DFT results

## β-GaSe in P6_3/mmc
r²SCAN+rVV10 results
shear modulus G: 20 GPa
Young's modulus: 49 GPa

## Ta2WC3 in R-3m
r²SCAN results
shear modulus G: 221 GPa
Young's modulus: 547 GPa

## Ni8CrGe7Te8O48 in P1
r²SCAN+U results
shear modulus G: 85 GPa
Young's modulus: 216 GPa

## NaRh3O6 in Cmcm
r²SCAN results
shear modulus G: 25 GPa
Young's modulus: 67 GPa

## Zr3BeSi3 in Cmcm
r²SCAN results
shear modulus G: 103 GPa
Young's modulus: 251 GPa

## LiMg2AlO4 in Pmc21
r²SCAN results
shear modulus G: 113 GPa
Young's modulus: 277 GPa

## VSbO5 in P2_1/c
r²SCAN+U+rVV10 results
shear modulus G: 80 GPa
Young's modulus: 203 GPa

## NaAl2O2N in P6_3/mmc
r²SCAN results
shear modulus G: 125 GPa
Young's modulus: 303 GPa